Simulation summary

formula, symmetry, system, theory, remark, result, lab value
PdNi3Ge4, Pm, -, PBE, -, electronic density of states near the Fermi level (within about 0.2 eV) 0.332 states/eV per atom, -
cubic intermetallic ZrCu2Cd, "Fm-3m, no. 225", -, PBE, -, electronic density of states near the Fermi level (within about 0.2 eV) 0.367 states/eV per atom; mean Fermi velocity ⟨vF⟩ 5.351 10⁵ m/s; VRH shear modulus G 50.61 GPa; VRH-averaged elastic modulus E 132.3 GPa; elastic constant C11 153.2 GPa; elastic constant C12 94.60 GPa, -
1T'-tantalum ditelluride, -, -, LDA (VWN), -, electronic density of states near the Fermi level (within about 0.2 eV) 0.363 states/eV per atom, -
rhombohedral In5PAs2Sb2, "R3m, no. 160", -, PBEsol, doubtful, electronic density of states near the Fermi level (within about 0.2 eV) 0.039 states/eV per atom, -
monoclinic ZrGeSi, "C2/c, no. 15", cell parameters taken from TiGeSi, PBEsol, -, electronic density of states near the Fermi level (within about 0.2 eV) 0.299 states/eV per atom, -
zirconium rhenium selenide (ZrReSe4), -, "freestanding sheet, cell parameters taken from MoReSe4", PBE, -, electronic density of states near the Fermi level (within about 0.2 eV) 0.654 states/eV per atom, -
CsCl-type MgSc, -, "+1.6% uniaxial deformation along [110], cell otherwise fixed", PBEsol, -, "electronic density of states near the Fermi level (within about 0.2 eV) 1.239 states/eV per atom; mean Fermi velocity ⟨vF⟩ 3.163 10⁵ m/s; strain energy per atom 1.725 meV/atom; uniaxial stress (+ tensile, − compressive) 1.696 GPa", -
hexagonal NbPCl, "P-6m2, no. 187", -, PBE+D3(BJ), -, electronic density of states near the Fermi level (within about 0.2 eV) 0.487 states/eV per atom, -
tetragonal intermetallic Ru2IrNi2Al5, "P4mm, no. 99", +0.75% equibiaxial strain in (001), PBE, -, electronic density of states near the Fermi level (within about 0.2 eV) 0.444 states/eV per atom, -
tetragonal lead titanium niobium oxide (Pb2TiNbO6), "P4/mmm, no. 123", at 2.5 GPa, PBE, -, electronic density of states near the Fermi level (within about 0.2 eV) 0.235 states/eV per atom, -
cubic intermetallic Ni2ZnPb, "Fm-3m, no. 225", -, r2SCAN, -, electronic density of states near the Fermi level (within about 0.2 eV) 0.487 states/eV per atom; mean Fermi velocity ⟨vF⟩ 6.653 10⁵ m/s, -
Pd2NiAg, F-43m, at 10 GPa, r2SCAN, -, electronic density of states near the Fermi level (within about 0.2 eV) 0.969 states/eV per atom; mean Fermi velocity ⟨vF⟩ 2.586 10⁵ m/s; spin polarization near EF -69.27 %; maximum local spin moment 0.862 Bohr magnetons, -
tetragonal B3SbP4, "P-4m2, no. 115", cell parameters taken from B3AlP4, r2SCAN, -, electronic density of states near the Fermi level (within about 0.2 eV) 0.375 states/eV per atom, -
cubic copper iron hydride (Cu2FeH6), "Fm-3m, no. 225", -, PBEsol, -, electronic density of states near the Fermi level (within about 0.2 eV) 0.501 states/eV per atom; spin polarization near EF -59.49 %; maximum local spin moment 0.903 Bohr magnetons, -
layered LiTiS2, P-3m1, -, LDA, -, electronic density of states near the Fermi level (within about 0.2 eV) 0.468 states/eV per atom; mean Fermi velocity ⟨vF⟩ 4.045 10⁵ m/s, -
CsPtGe3, I4mm, -, LDA, doubtful, electronic density of states near the Fermi level (within about 0.2 eV) 0.418 states/eV per atom, -
monoclinic tantalum titanium vanadium carbide (Ta2TiVC4), "C2/m, no. 12", "+2.4% uniaxial deformation along [010], cell otherwise fixed", PW91, -, electronic density of states near the Fermi level (within about 0.2 eV) 0.430 states/eV per atom, -
cubic Rb3Bi, Fm-3m, -, LDA, -, electronic density of states near the Fermi level (within about 0.2 eV) 0.038 states/eV per atom, -
cubic Sb (antimony), "Fm-3m, no. 225", -, r2SCAN+D4, -, electronic density of states near the Fermi level (within about 0.2 eV) 0.671 states/eV per atom; mean Fermi velocity ⟨vF⟩ 14.43 10⁵ m/s, -
orthorhombic W2O3S3, "Cmm2, no. 35", at 4 GPa, LDA, -, electronic density of states near the Fermi level (within about 0.2 eV) 0.154 states/eV per atom, -
monoclinic lutetium indium phosphide (Lu3In2P5), "C2/m, no. 12", -, PBEsol, -, electronic density of states near the Fermi level (within about 0.2 eV) 0.155 states/eV per atom, -
rhombohedral hafnium tantalum niobium carbide (Hf2Ta2NbC5), "R-3m, no. 166", -2% equibiaxial strain in (0001), rSCAN, -, electronic density of states near the Fermi level (within about 0.2 eV) 0.249 states/eV per atom, -
tetragonal W3Ge2Si4, "I4/mmm, no. 139", +2.25% biaxial (001) strain at constant perpendicular cell length, LDA, -, electronic density of states near the Fermi level (within about 0.2 eV) 0.151 states/eV per atom, -
tetragonal lanthanum cobalt oxide (La2CoO4), "I4/mmm, no. 139", +2.4% equibiaxial strain in (001), PBEsol, -, electronic density of states near the Fermi level (within about 0.2 eV) 0.423 states/eV per atom; spin polarization near EF -61.80 %; maximum local spin moment 1.468 Bohr magnetons; strain energy per atom 11.24 meV/atom; mean in-plane stress (negative in compression) 5.728 GPa, "unstrained La2CoO4 (phase not stated): ordered moment = 2.9 μB (single crystal, for Co, same in both magnetic phases, not corrected for zero-point reduction, neutron diffraction)"
cubic InSe (indium monoselenide), "Fm-3m, no. 225", cell parameters taken from InTe, PBEsol, -, electronic density of states near the Fermi level (within about 0.2 eV) 0.609 states/eV per atom; mean Fermi velocity ⟨vF⟩ 6.934 10⁵ m/s; elastic constant C11 22.11 GPa; elastic constant C12 27.01 GPa; elastic constant C44 17.94 GPa, -
hexagonal TiMoS2Te2, "P-6m2, no. 187", -1.5% equibiaxial strain in (0001), PBE+D3(BJ), -, electronic density of states near the Fermi level (within about 0.2 eV) 0.660 states/eV per atom; spin polarization near EF 25.77 %; maximum local spin moment 0.184 Bohr magnetons; strain energy per atom 4.550 meV/atom; mean in-plane stress (negative in compression) -2.292 GPa, -
Heusler TiCo2Sn, "Fm-3m, no. 225", at 3 GPa, PBE, doubtful, electronic density of states near the Fermi level (within about 0.2 eV) 0.309 states/eV per atom, -
monoclinic PtRu3GeSi3, "Pm, no. 6", -, r2SCAN+rVV10, -, electronic density of states near the Fermi level (within about 0.2 eV) 0.433 states/eV per atom, -
Z phase (NbCrN), -, -1.5% biaxial (001) strain at constant perpendicular cell length, PBE, -, electronic density of states near the Fermi level (within about 0.2 eV) 0.352 states/eV per atom; strain energy per atom 12.66 meV/atom; mean in-plane stress (negative in compression) -12.61 GPa, -
tetragonal nickel copper silicide (NiCuSi4), "P4/mmm, no. 123", at 6 GPa, PBE+SOC, doubtful, electronic density of states near the Fermi level (within about 0.2 eV) 0.343 states/eV per atom, -
fcc platinum, -, -, PBEsol, -, electronic density of states near the Fermi level (within about 0.2 eV) 1.788 states/eV per atom; mean Fermi velocity ⟨vF⟩ 4.328 10⁵ m/s; orientationally averaged unscreened plasma frequency 8.787 eV; ρ0λ averaged over transport directions 3.469 10⁻¹⁶ Ω m², plasma energy = 5.1 eV
WZrSe2Te2, P3m1, -, vdW-DF2, -, electronic density of states near the Fermi level (within about 0.2 eV) 0.419 states/eV per atom, -